Computed values

Q: What does r2SCAN+rVV10 give for a shorted capacitor of polar (Pca21) HfO2 (001) between C-ended TiC(111) electrodes (8 cation planes thick, rock-salt TiC strained to fit the film, single domain, polarization counted from cubic fluorite, at the interface that the polarization points away from) (remark: not checked against measurements; an electrode reconstructed; an interface reacted)?
A: The areal density of contacts between hafnium in the film and carbon in the electrode is 20.4 per nm², the closest Hf(film)···C(electrode) contact is 2.07 angstrom, the average Hf(film)–C(electrode) contact distance is 2.56 angstrom, the areal density of contacts between hafnium in the film and titanium in the electrode is 16.6 per nm², the closest Hf(film)···Ti(electrode) contact is 3.33 angstrom and the average Hf(film)–Ti(electrode) contact distance is 3.62 angstrom.